DFT results

| formula | space group | case | functional | remark | result | experimental value |
|---|---|---|---|---|---|---|
| Cd4SSe2Te | I-42m | - | GGA-PBEsol | - | enthalpy of formation -0.53 eV atom⁻¹ | - |
| titanium cobalt ruthenium silicide Ti2CoRuSi2 | R3m | - | HSE | - | enthalpy of formation -0.31 eV atom⁻¹ | - |
| hafnium zirconium vanadium germanide HfZrV6Ge4 | Amm2 | -2.4% biaxial strain in the (001) plane | r2SCAN+D3(BJ) | doubtful: the average over energy may be far from the value at the Fermi level itself, and can even change the other way | density of states within about 0.4 eV of the Fermi energy 0.460 states/eV per atom | - |
| GeSnO2I2 | P4mm | on the lattice of GeSnO2Br2 | r2SCAN+rVV10 | - | density of states within about 0.2 eV of the Fermi energy 0.474 states/eV per atom | - |
| lead oxide PbO2 | I4_1/amd | - | HSEsol | - | computed Eg 0.82 eV | PbO2 (β, P42/mnm): optical gap 1.7 eV |
| europium yttrium aluminum germanide Eu2YAl6Ge6 | P-31m | - | GGA-PBEsol | - | V/N 20.9 Å^3/atom | - |
| Mn-Ir-Pd-Ni compound Mn4IrPdNi2 | Cmmm | at 10 GPa | SCAN+rVV10 | - | net spin moment 1.77 Bohr magnetons per atom | - |
| In5Ga3P4As4 | Cm | +1.5% biaxial strain in the (010) plane | GGA-PBEsol | - | ΔE vs. the undeformed cell 4.430 meV per atom; mean in-plane stress σ∥ (positive = tensile) 1.908 GPa | - |